First-principles data

BaSrLaBiO6 (space group P-1) by r2SCAN => average longitudinal optical (LO) phonon energy 52 meV
InS (space group Pnnm) by r2SCAN => average longitudinal optical (LO) phonon energy 33 meV
CdZnTeSe (space group R3m) by r2SCAN+rVV10 and r2SCAN => average longitudinal optical (LO) phonon energy 25 meV
AuGaSe2 (space group P42/m) by r2SCAN+rVV10 and r2SCAN => average longitudinal optical (LO) phonon energy 27 meV
La4N2S3 (space group Pnnm) by r2SCAN => average longitudinal optical (LO) phonon energy 45 meV
SrCaO2 (space group R-3m) by r2SCAN => average longitudinal optical (LO) phonon energy 64 meV
Hf2TeS6 (space group C2/m) by r2SCAN+rVV10 and r2SCAN => average longitudinal optical (LO) phonon energy 28 meV
Mg4ZnSe5 (space group R3m) by r2SCAN+rVV10 and r2SCAN => average longitudinal optical (LO) phonon energy 39 meV